Computed values

| compound | case | method | remark | result |
|---|---|---|---|---|
| NO on bare, buckled-dimer Si0.5Ge0.5(100) with p(2×2) periodicity | adsorbed without dissociation, 0.82/nm² | r²SCAN+rVV10 | one random arrangement of the alloy; at best metastable, as a reacted form is lower in r2SCAN+rVV10; a bond of the surface opens | deformation energy of the surface 2.72 eV; distortion energy of the adsorbate, E_dist,ads 2.42 eV; interaction energy between the distorted adsorbate and distorted surface -6.69 eV; dispersion component of the adsorption energy from the nonlocal correlation functional -0.18 eV; zero-point energy change upon adsorption (ΔZPE) 0.07 eV; highest harmonic wavenumber of the adsorbate 933 cm-1 |
| OH adsorbed on Si(100)-(2×1), with one OH and one H on each dimer, and every OH on the same side of the row | coverage 0.85 per nm², intact | r²SCAN+rVV10 | at best metastable, as a reacted form is lower in r2SCAN+rVV10; a bond of the surface opens | deformation energy of the surface 2.47 eV; distortion energy of the adsorbate, E_dist,ads 0.00 eV; interaction energy between the distorted adsorbate and distorted surface -5.22 eV; dispersion component of the adsorption energy from the nonlocal correlation functional -0.09 eV; zero-point energy change upon adsorption (ΔZPE) 0.15 eV; highest harmonic wavenumber of the adsorbate 3675 cm-1 |
| ZrCl4 adsorbed on the fluorinated m-HfO2(-111) surface with a surface F density of 18.3 nm⁻² | adsorbed without dissociation, 0.76/nm² | r²SCAN+rVV10 | partly dissociated, with a bond stretched by over 18%; the surface is metastable, as it has a lower form | deformation energy of the surface 1.47 eV; distortion energy of the adsorbate, E_dist,ads 2.17 eV; interaction energy between the distorted adsorbate and distorted surface -4.58 eV; dispersion component of the adsorption energy from the nonlocal correlation functional -0.55 eV; zero-point energy change upon adsorption (ΔZPE) 0.03 eV; highest harmonic wavenumber of the adsorbate 404 cm-1 |
| H2O2 on substrate-free monolayer h-BN | adsorbed without dissociation, 0.74/nm² | r²SCAN+rVV10 | - | deformation energy of the surface 0.01 eV; distortion energy of the adsorbate, E_dist,ads 0.00 eV; interaction energy between the distorted adsorbate and distorted surface -0.24 eV; dispersion component of the adsorption energy from the nonlocal correlation functional -0.10 eV; zero-point energy change upon adsorption (ΔZPE) 0.03 eV; highest harmonic wavenumber of the adsorbate 3746 cm-1 |
| pyridine adsorbed on a free monolayer of MoS2 | adsorbed without dissociation, 0.72/nm² | r²SCAN+rVV10 | - | deformation energy of the surface 0.00 eV; distortion energy of the adsorbate, E_dist,ads 0.00 eV; interaction energy between the distorted adsorbate and distorted surface -0.47 eV; dispersion component of the adsorption energy from the nonlocal correlation functional -0.33 eV |
| atomic S adsorbed on Ir(111), with a quarter layer of O in fcc hollows (2×2) | 0.98 adsorbates per nm² | r²SCAN+rVV10 | - | deformation energy of the surface 0.29 eV; interaction energy between the distorted adsorbate and distorted surface -5.29 eV; dispersion component of the adsorption energy from the nonlocal correlation functional -0.24 eV; zero-point energy change upon adsorption (ΔZPE) 0.06 eV; highest harmonic wavenumber of the adsorbate 392 cm-1 |
| acetone adsorbed on bare cubic TaN(100), distorted | coverage 0.65 per nm², intact | r²SCAN+rVV10 | the thin slab distorts; the surface is metastable, as it has a lower form | deformation energy of the surface 0.94 eV; distortion energy of the adsorbate, E_dist,ads 3.24 eV; interaction energy between the distorted adsorbate and distorted surface -6.56 eV; dispersion component of the adsorption energy from the nonlocal correlation functional -0.39 eV |
| WF6 adsorbed on bare α-quartz SiO2(0001), closed by siloxane bridges | coverage 0.70 per nm², intact | r²SCAN+rVV10 | - | deformation energy of the surface 0.00 eV; distortion energy of the adsorbate, E_dist,ads 0.00 eV; interaction energy between the distorted adsorbate and distorted surface -0.29 eV; dispersion component of the adsorption energy from the nonlocal correlation functional -0.20 eV |
| SeEt2 adsorbed on hydroxylated α-Al2O3(0001), with 15.3 bridging OH per nm² | coverage 0.73 per nm², intact | r²SCAN+rVV10 | - | deformation energy of the surface 0.04 eV; distortion energy of the adsorbate, E_dist,ads 0.04 eV; interaction energy between the distorted adsorbate and distorted surface -0.78 eV; dispersion component of the adsorption energy from the nonlocal correlation functional -0.37 eV |
| atomic oxygen adsorbate on unpassivated InP(110) | 0.68 adsorbates per nm² | r²SCAN+rVV10 | - | deformation energy of the surface 0.13 eV; interaction energy between the distorted adsorbate and distorted surface -4.67 eV; dispersion component of the adsorption energy from the nonlocal correlation functional -0.04 eV; zero-point energy change upon adsorption (ΔZPE) 0.08 eV; highest harmonic wavenumber of the adsorbate 1098 cm-1 |
| HNEt2 adsorbed on bare Ru(0001) | adsorbed without dissociation, 0.99/nm² | r²SCAN+rVV10 | - | deformation energy of the surface 0.06 eV; distortion energy of the adsorbate, E_dist,ads 0.15 eV; interaction energy between the distorted adsorbate and distorted surface -1.86 eV; dispersion component of the adsorption energy from the nonlocal correlation functional -0.55 eV |
| CH4 adsorbed on bare bixbyite Y2O3(111) | coverage 0.52 per nm², intact | r²SCAN+rVV10 | - | deformation energy of the surface 0.01 eV; distortion energy of the adsorbate, E_dist,ads 0.01 eV; interaction energy between the distorted adsorbate and distorted surface -0.36 eV; dispersion component of the adsorption energy from the nonlocal correlation functional -0.13 eV; zero-point energy change upon adsorption (ΔZPE) 0.04 eV; highest harmonic wavenumber of the adsorbate 3145 cm-1 |
| HCHO on the bare CoSi2(111) surface, terminated by a complete Si-Co-Si trilayer | adsorbed without dissociation, 0.91/nm² | r²SCAN+rVV10 | - | deformation energy of the surface 0.23 eV; distortion energy of the adsorbate, E_dist,ads 2.58 eV; interaction energy between the distorted adsorbate and distorted surface -4.41 eV; dispersion component of the adsorption energy from the nonlocal correlation functional -0.21 eV; zero-point energy change upon adsorption (ΔZPE) 0.10 eV; highest harmonic wavenumber of the adsorbate 3106 cm-1 |
| H2O adsorbed on the clean β-Mo2N(001) surface | adsorbed without dissociation, 0.69/nm² | r²SCAN+rVV10 | the surface is metastable, as it has a lower form | deformation energy of the surface 0.06 eV; distortion energy of the adsorbate, E_dist,ads 0.01 eV; interaction energy between the distorted adsorbate and distorted surface -0.95 eV; dispersion component of the adsorption energy from the nonlocal correlation functional -0.15 eV; zero-point energy change upon adsorption (ΔZPE) 0.09 eV; highest harmonic wavenumber of the adsorbate 3767 cm-1 |
| EtSH adsorbed on chlorinated rutile TiO2(110), with 2.6 terminal Cl and 2.6 bridging Cl per nm² | coverage 0.87 per nm², intact | r²SCAN+rVV10 | - | deformation energy of the surface 0.25 eV; distortion energy of the adsorbate, E_dist,ads 0.01 eV; interaction energy between the distorted adsorbate and distorted surface -1.55 eV; dispersion component of the adsorption energy from the nonlocal correlation functional -0.41 eV |
| pyridine adsorbed on bare Mo(110) | coverage 0.89 per nm², intact | r²SCAN+rVV10 | - | deformation energy of the surface 0.26 eV; distortion energy of the adsorbate, E_dist,ads 1.47 eV; interaction energy between the distorted adsorbate and distorted surface -4.90 eV; dispersion component of the adsorption energy from the nonlocal correlation functional -0.63 eV |